First-principles data

IGZO (InGaZnO4) in P2/m, N(i) defect, net charge +3, row-wise ordering of Ga and Zn atoms; r²SCAN (remark: such values missed their lab check, which had only other elements); initial-state In 3d binding-energy shift from the perfect crystal (one atom 2.3 Å from the defect's centre): 1.02 eV; initial-state Ga 2p binding-energy shift from the perfect crystal (one atom 2.5 Å from the defect's centre): 1.84 eV; initial-state Zn 2p binding-energy shift from the perfect crystal (one atom 3.0 Å from the defect's centre): 1.62 eV; initial-state Zn 2p binding-energy shift from the perfect crystal (one atom 3.1 Å from the defect's centre): 1.60 eV; initial-state In 3d binding-energy shift from the perfect crystal (mean over 2 atoms 3.2 Å from the defect's centre): 1.04 eV
bixbyite In2O3 in Ia-3, Zn on In's site next to a vacancy of O, charge +1, on the In site with 6 O at 2.13 to 2.23 Å; r²SCAN (remark: such values missed their lab check, which had only other elements); initial-state In 3d binding-energy shift from the perfect crystal (one atom 2.8 Å from the defect's centre): 0.62 eV; initial-state In 3d binding-energy shift from the perfect crystal (one atom 3.2 Å from the defect's centre): 0.88 eV; initial-state In 3d binding-energy shift from the perfect crystal (one atom 3.3 Å from the defect's centre): 0.77 eV; initial-state In 3d binding-energy shift from the perfect crystal (one atom 3.6 Å from the defect's centre): 0.26 eV; initial-state In 3d binding-energy shift from the perfect crystal (one atom 4.0 Å from the defect's centre): 0.20 eV; initial-state In 3d binding-energy shift from the perfect crystal (one atom 4.1 Å from the defect's centre): 0.10 eV
indium phosphide (InP), Ge(P) defect, charge state -1; r²SCAN (remark: such values missed their lab check, which had only other elements; one k-point can split like atoms by about 0.3 eV); initial-state In 3d binding-energy shift from the perfect crystal (mean over 4 atoms 2.6 Å from the defect's centre): -0.63 eV; initial-state P 2p binding-energy shift from the perfect crystal (mean over 12 atoms 4.2 Å from the defect's centre): -0.28 eV